perovskite SrTiO3 with 1 Mg for Sr in 4 formula units, stress-free, space group Pm, pseudocubic axes a ≤ b ≤ c by PBEsol on r2SCAN+rVV10 geometries (remark: not checked against measurements) => mean Born effective charge of Mg along a 2.28 e, mean Born effective charge of Mg along b 2.33 e, mean Born effective charge of Mg along c 2.31 e, mean Born effective charge of Sr along a 2.45 e, mean Born effective charge of Sr along b 2.46 e, mean Born effective charge of Sr along c 2.65 e